Calculated properties

Formula  Case  Theory  Remark  Result
reaction SiCl<sub>2</sub>(OSiH<sub>3</sub>)(g) → SiCl(OSiH<sub>3</sub>)(g) + Cl(g)  -  ωB97M-V//ωB97X-D3(BJ)  not checked against measurements  ΔE<sub>diss</sub>(0 K) 2.63 eV
H + C system (two neutral atoms in free space)  lowest electronic state found  scalar-relativistic r2SCAN  -  splitting between the two lowest-energy electron configurations found (R = 0.15 Å) 0.99 eV; splitting between the two lowest-energy electron configurations found (R = 0.2 Å) 0.33 eV; splitting between the two lowest-energy electron configurations found (R = 0.25 Å) 0.11 eV; splitting between the two lowest-energy electron configurations found (R = 0.3 Å) 0.08 eV; splitting between the two lowest-energy electron configurations found (R = 0.35 Å) 0.10 eV; splitting between the two lowest-energy electron configurations found (R = 0.4 Å) 0.14 eV
zircon-type hafnium silicate  Hf vacancy (VHf), charge -3, spin 1/2, about Cs symmetry  HSE06  this charge is never the stable one  total hafnium spin population -0.01 electrons; total oxygen spin population 1.01 electrons; total silicon spin population -0.01 electrons
gas-phase reaction MoOBr4 + H2 → Mo(O)HBr3 + HBr  -  ωB97M(2)//PBE0-D3(BJ)  not checked against measurements  ΔH<sub>rxn</sub> at 298 K 47.0 kJ/mol
free-standing (101) slab of nonpolar orthorhombic (Pbcn) ZrO<sub>2</sub> with 12 cation layers  indexed on a 5.0 × 5.6 × 5.2 Å cell, bare  r2SCAN+rVV10  not checked against measurements  relative energy of the parent bulk polymorph, referenced to bulk monoclinic P21/c 142.5 meV per cation
Si at the coincidence interface of Mo(110) with Ru(0001)  one solute atom per 1.05 nm², matched at 15:16 surface cells, rotated by 24.7°, Ru strained by 3% and 0.9%  GGA-PBEsol  the same calculation in r2SCAN missed its lab check; an idealized interface, with no sites tried inside the Ru  change in Griffith work of interfacial separation per solute atom (Rice-Wang, negative if embrittling), solute on the ruthenium fracture surface 0.05 eV
Ti-site co-substituted CaTiO<sub>3</sub> perovskite (1 Mg + 2 Ta, 8-f.u. cell)  lowest arrangement found, stress-free, space group P1, pseudocubic axes a ≤ b ≤ c  LDA  not checked against measurements; includes local shifts around the defects  mean polar displacement Δ_Ti along a 0.006 Å; mean Ti polar displacement ⟨u<sub>b</sub>⟩ 0.001 Å; average polar displacement of Ti along c 0.038 Å
wurtzite AlN with Ca on 16.7% of the cation sites and Zr on 16.7% of the cation sites  (0001) film at -1% biaxial strain, one quasi-random Al32Ca8Zr8N48 cell  r2SCAN+rVV10  -  cell volume per cation 24.12 Å³; c/a lattice parameter ratio 1.589; u<sub>avg</sub> (wurtzite internal parameter) 0.3856; σ<sub>∥</sub> (mean in-plane stress, tensile positive) -2.8 GPa